First-principles data

compound; space group; system; theory; result
alpha-quartz germanium oxide; -; +1.5% biaxial strain in the (0001) plane; r2SCAN+D3(BJ); "E_strained − E_unstrained 1.400 meV atom⁻¹; average of the two in-plane principal stresses (tension taken as positive) 1.101 GPa"
orthorhombic Y2HfTi3Ir4; C222; +1.6% uniaxial strain along [100], other dimensions held; PET-OMAD-S (machine-learned potential); "E_strained − E_unstrained 3.103 meV atom⁻¹; tension-positive uniaxial stress 3.212 GPa"
rhombohedral LiAuH2; R-3m; -2% uniaxial strain along [11-20]; GGA-PBEsol; "E_strained − E_unstrained 0.782 meV atom⁻¹; tension-positive uniaxial stress -1.082 GPa"
trigonal SrPtTeO6; P312; -4.5% biaxial strain in the (0001) plane; r2SCAN meta-GGA; "E_strained − E_unstrained 52.01 meV atom⁻¹; average of the two in-plane principal stresses (tension taken as positive) -13.24 GPa"
rhombohedral Mg4ZnS3Se2; R3m; +1% biaxial strain in the (0001) plane; vdW-DF-cx; "E_strained − E_unstrained 1.579 meV atom⁻¹; average of the two in-plane principal stresses (tension taken as positive) 1.038 GPa"
orthorhombic Sc2Se3 (scandium sesquiselenide); Immm; +1% uniaxial strain along [010], other dimensions held; LAK; "E_strained − E_unstrained 0.838 meV atom⁻¹; tension-positive uniaxial stress 1.275 GPa"
monoclinic Hf2S3Se; Pm; -0.75% biaxial strain in the (100) plane; DFT-LDA; "E_strained − E_unstrained 1.674 meV atom⁻¹; average of the two in-plane principal stresses (tension taken as positive) -1.317 GPa"
zinc-blende aluminium arsenide; -; +1.5% biaxial strain in the (110) plane, other dimensions held; rSCAN; "E_strained − E_unstrained 5.684 meV atom⁻¹; average of the two in-plane principal stresses (tension taken as positive) 2.630 GPa"
rock-salt NbC; Fm-3m; +5.4% shear strain between [110] and [001]; PET-OMat-S (machine-learned potential); "E_strained − E_unstrained 12.38 meV atom⁻¹; shearing stress 6.868 GPa"
ceria (cerium(IV) oxide); Fm-3m; +1.5% uniaxial strain along [001]; r2SCAN meta-GGA; "E_strained − E_unstrained 2.641 meV atom⁻¹; tension-positive uniaxial stress 4.663 GPa"
tetragonal ZnInAlS4; I-4; -1.5% biaxial strain in the (100) plane; r2SCAN meta-GGA; "E_strained − E_unstrained 2.169 meV atom⁻¹; average of the two in-plane principal stresses (tension taken as positive) -1.045 GPa"
Fr2AgGaF6; Fm-3m; +1.5% biaxial strain in the (111) plane; r2SCAN+D3(BJ)-ATM; "E_strained − E_unstrained 1.832 meV atom⁻¹; average of the two in-plane principal stresses (tension taken as positive) 1.106 GPa"
2H-YCuO2; P6_3/mmc; +1% biaxial strain in the (0001) plane, other dimensions held; TM; "E_strained − E_unstrained 1.834 meV atom⁻¹; average of the two in-plane principal stresses (tension taken as positive) 2.468 GPa"
CdZn3Se2Te2; R3m; +0.75% uniaxial strain along [11-20]; GGA-PBEsol; "E_strained − E_unstrained 0.248 meV atom⁻¹; tension-positive uniaxial stress 0.414 GPa"
tetragonal zircon BiVO4; I41/amd; +0.8% uniaxial strain along [100]; MACE-MPA-0 (machine-learned potential); "E_strained − E_unstrained 0.449 meV atom⁻¹; tension-positive uniaxial stress 1.199 GPa"
rhombohedral Mg2SeTe; R-3m; -0.5% uniaxial strain along [1-100]; GGA-PBEsol; "E_strained − E_unstrained 0.172 meV atom⁻¹; tension-positive uniaxial stress -0.455 GPa"
InGaAl2N4; P-42m; +1.6% biaxial strain in the (110) plane; PET-OMat-S (machine-learned potential); "E_strained − E_unstrained 6.810 meV atom⁻¹; average of the two in-plane principal stresses (tension taken as positive) 5.521 GPa"
trigonal GeSi5; P3m1; -2.25% biaxial strain in the (0001) plane; Tersoff (force field); "E_strained − E_unstrained 13.96 meV atom⁻¹; average of the two in-plane principal stresses (tension taken as positive) -4.981 GPa"
tetragonal InAlP2; P-4m2; +1.5% biaxial strain in the (110) plane, other dimensions held; GGA-PBEsol; "E_strained − E_unstrained 5.211 meV atom⁻¹; average of the two in-plane principal stresses (tension taken as positive) 2.377 GPa"
orthorhombic Na2AgCl3; Immm; +2% biaxial strain in the (001) plane; r2SCAN meta-GGA; "E_strained − E_unstrained 2.763 meV atom⁻¹; average of the two in-plane principal stresses (tension taken as positive) 1.004 GPa"
tetragonal YSc2InN4; I4/mmm; +2% uniaxial strain along [110]; GGA-PBEsol; "E_strained − E_unstrained 4.447 meV atom⁻¹; tension-positive uniaxial stress 5.726 GPa"
CsRbTeF6; P3; +1% biaxial strain in the (0001) plane, other dimensions held; GGA-PBEsol; "E_strained − E_unstrained 0.609 meV atom⁻¹; average of the two in-plane principal stresses (tension taken as positive) 0.513 GPa"
AgInTe2; I-42m; +1% biaxial strain in the (110) plane; r2SCAN meta-GGA; "E_strained − E_unstrained 1.008 meV atom⁻¹; average of the two in-plane principal stresses (tension taken as positive) 0.449 GPa"
monoclinic MgZnO2; C2/m; -1% uniaxial strain along [010]; GGA-PBEsol; "E_strained − E_unstrained 0.915 meV atom⁻¹; tension-positive uniaxial stress -2.592 GPa"